DFT results

Compound; Symmetry; System; Method; Remark; Result
gas-phase dissociative electron attachment e⁻ + W(CO)4(CNMe) → W(CO)4⁻ + CNMe; -; CNMe: methyl isocyanide; r²SCAN-D4//ωB97X-D3(BJ); not checked against measurements; thermochemical threshold E_th(0 K) 0.12 eV
tetragonal TaAl3 (tantalum trialuminide); I4/mmm; D022 structure, in tension along [001], other stresses relaxed; DFT-PBEsol; -; true stress σ at a tensile strain of 15% 27.5 GPa
oxygen vacancy with 2 incorporated hydrogen atoms near the interface of amorphous Al2O3 on amorphous InGaZnO4; -; 0.2 Å into the amorphous InGaZnO4 from interface 1; DFT-HSE06; "one site in one model; a lower structure may be missing; the passivant doesn't stay bonded at the defect; an unsure charge correction; its depth differs with its charge; not checked against measurements"; passivation energy with respect to molecular H2 for E_F at midgap of amorphous InGaZnO4 (exothermic < 0) -3.06 eV
gas-phase oxidative addition of H2O to Pt(CH3)2 to form PtH(CH3)2(OH); -; -; transition-state theory with Eckart tunneling on PW6B95-D3(BJ)//ωB97X-D3(BJ); "the same calculation in ωB97M-V missed its lab check on rates; may be far slower at low pressure"; "log10 k_HPL at 100 °C (k in cm³/molecule/s) -24.5; log10 k_HPL at 200 °C (k in cm³/molecule/s) -22.0; log10 k_HPL at 300 °C (k in cm³/molecule/s) -20.4; log10 k_HPL at 400 °C (k in cm³/molecule/s) -19.2"
rhombohedral ZnInGaO4 (indium gallium zinc oxide); R3m; Sr-on-Ga substitution; r²SCAN with HSE06 band edges + a polaron self-interaction correction; "such peaks were too low in GaN; this method missed its lab check on levels"; luminescence peak if a centre of charge 0 captures an electron radiatively 1.18 eV
1,3-dimethylimidazol-2-ylidene adsorbed on bare Ru(0001); -; coverage 0.99 per nm², intact; rev-vdW-DF2; the same calculation in r2SCAN+rVV10 missed its lab check; energy of adsorption, negative when adsorption is favorable -2.78 eV
gaseous SiCl2(AsH3); -; -; PBE0-D3(BJ); -; "magnitude of the dipole moment 4.02 D; energy of the highest-lying occupied molecular orbital -6.75 eV; calculated HOMO–LUMO gap 5.18 eV; zero-point vibrational energy 70.5 kJ mol⁻¹; standard absolute molar entropy, 298 K 376 J/(mol K); harmonic wavenumber of the strongest infrared band 878 cm^-1"
the aqueous cleavage of the Si-N bond of SiF3-NHSiH3 (a cluster model of silicon nitride) by OH⁻; -; 3 further explicit waters, etchant at 1 mol/L, associative path; LC-ωPBE-D3(BJ)/SMD//B3LYP-D4; "this method missed its lab check; the change with temperature is unreliable; ωB97M-V's Si-N barriers are far below those from measured etch rates"; log10 k (Eyring, per bond, k in s⁻¹, 80 °C, 1 M etchant) 4.2
a single Pd adatom on Cu(111); -; -; DFT-PBEsol; the same calculation in r2SCAN+rVV10 missed its lab check on barriers; E_a for hopping along the fast-diffusion direction 0.044 eV
vacancy-compensated Ca-doped Pca2₁ ZrO2, Ca on 3.12% of cation sites and vacancies on 1.56% of O sites; -; (111) film at 0% biaxial strain, one quasi-random Zr31CaO63 cell; DFT (LDA); not checked against measurements; "lattice constant a 5.214 Å; b-axis lattice parameter 5.023 Å; c lattice parameter 5.050 Å"
silylated α-cristobalite SiO2(101) (OSiMe3 coverage 2.4 nm⁻², OH coverage 2.4 nm⁻²); -; band of the symmetric C-H stretch of CH3 bonded to Si (12 modes per cell), 1.6 nm² cell; rev-vdW-DF2; "not checked against measurements; one of several forms of this termination"; infrared band strength per cell for out-of-plane polarisation 18 km/mol
Mg+Zr co-substituted GaN in the zinc blende structure (cation site fractions: Mg 25%, Zr 25%); -; stress-free, one quasi-random Ga24Mg12Zr12N48 cell; DFT-r2SCAN; the same calculation in HSE06 missed its lab check; calculated bandgap energy (counting any defect levels) 2.0 eV
gaseous Al(CH3CH(CH2)CH3)2(EtCp); -; -; PBE0-D3(BJ); -; "μ_D 1.15 D; highest occupied molecular orbital (HOMO) level -5.85 eV; calculated HOMO-LUMO gap 5.57 eV; ZPE 1005.0 kJ mol⁻¹; S⦵ at 298 K 605 J/(mol K)"
diamond cubic Si; Fd-3m; Zn on Si's site next to interstitial O, charge -1, spin 1/2, about Cs symmetry, nucleus: Si with 4 Si at 2.36 to 2.37 Å, 5.56 Å from the atom with the most spin; DFT-HSE06; the isotropic part lacks core polarization; "²⁹Si isotropic hf coupling (A_xx + A_yy + A_zz)/3 -41.8 MHz; anisotropic ²⁹Si hyperfine constant b (A∥ = a + 2b) -5.87 MHz"
adsorbate-free m-HfO2(001); -; etch step HBr(g) → Br (on 2 Hf) + H (on 1 O) (HBr splitting its H-Br bond, starting over Hf and O), 1.06 nm² cell; r²SCAN+rVV10; the surface is metastable, as it has a lower form; ΔE_ZPE for the reaction, from isolated reactants to product 0.15 eV
InN; P63mc; I2 stacking fault on (0001), with 2×10²⁰ free holes per cm³; DFT-r2SCAN; not checked against measurements; fault energy per unit area 82.8 mJ/m²
the reaction TiNCl3* → TiNCl2* + Cl* on N/Ti-terminated TiN(100); -; -; optB88-vdW//rev-vdW-DF2; the same calculation in rev-vdW-DF2 missed its lab check; activation energy from the adsorbed reactant 0.65 eV
first transition state in the aqueous cleavage of the Si-Si bond of Si(SiH3)F2-SiH3 (a cluster model of silicon) by HCl; -; "3 further explicit waters, etchant at 1 mol/L, its parts already together, associative path; at this point: Si-Cl forms and H transfer"; ωB97M-V/SMD//B3LYP-D4; -; "Si-Si Wiberg bond order (bond to the leaving group) 0.94; q_IAO(central Si) 1.09 e; leaving-silicon IAO charge 0.35 e; WBI of the forming Si–Cl bond 0.18"
cubic Pt (platinum); Fm-3m; shear displacement of 1/6[11-2] across the (111) slip plane, under 2% tensile biaxial strain in the plane; DFT-r2SCAN; not checked against measurements; "unstable stacking fault energy γ_usf with relaxation only normal to the slip plane 422 mJ/m²; normalized displacement at the GSFE curve maximum, with atoms relaxed only normal to the fault plane 0.8; τ_max (relaxed only along the normal) 5.57 GPa; GSFE at full slip (normal relaxation only) 410 mJ/m²"
the aqueous conversion of [Zr(C2H4NO2)(OH)3(H2O)] (distorted octahedral, singlet, ligand bound by 1 amine N and 1 carboxyl O) to [Zr(C2H5NO2)(OH)4(H2O)] (octahedral, singlet, ligand bound by 1 carboxyl O, protonated at amine N); -; "balanced by liquid water; ligand, in any protonation state: glycinate"; r²SCAN-D4/SMD//B3LYP-D4 with no outer waters; not checked against measurements; ΔG° at 25 °C 12.1 kJ mol⁻¹
gaseous InMe2(CH2Ph); -; name: (benzyl)dimethylindium; r²SCAN-D4//ωB97X-D3(BJ); not checked against measurements; "ionisation energy (vertical) 7.43 eV; first adiabatic ionization energy 6.76 eV; adiabatic electron affinity (AEA) 0.74 eV; VDE of the anion 1.33 eV"
amorphous In-Zn oxide (In:Zn = 1:5); -; O atom (bonded to 1 In and 2 Zn at 1.92 to 2.12 Å), defect-free, quenched sample 1; HSE06 on r²SCAN geometries; "such values missed their lab check; a learned potential made the glass"; nuclear quadrupole coupling constant C_Q of ¹⁷O 3.64 MHz
V_O with added H near the a-SiO2/a-InGaZnO4 interface; -; 6.3 Å into the amorphous InGaZnO4 from interface 2; HISS; "one site in one model; the glass itself may hold the carrier; the passivant doesn't stay bonded at the defect; an unsure charge correction; the same calculation in HSE06 missed its lab check"; (+3/+1) charge transition level above the VBM of amorphous InGaZnO4 3.50 eV
the gas-phase dissociation SiFCl → SiF + Cl; -; -; CCSD(T)//ωB97X-D3(BJ); not checked against measurements; bond dissociation energy at 0 K 4.62 eV